Computed values

Formula, Space group, Theory, Density of states within about 0.2 eV of the Fermi level [states/eV per atom]
rhombohedral ordered Ir2Ge0.5Si0.5, R-3m, PBE, 0.861